## Ag3In2GaSe6 in C2, neutral Se vacancy (site 3 of 6), 24-atom cell, from the pure elements
SevenNet-0 (machine-learned potential) results
formation enthalpy: 2.06 eV

## CdHg4SSe4 in Imm2, no. 44, neutral S_i, 30-atom supercell, referenced to the pure elements
r2SCAN+D4 results
formation enthalpy: 1.02 eV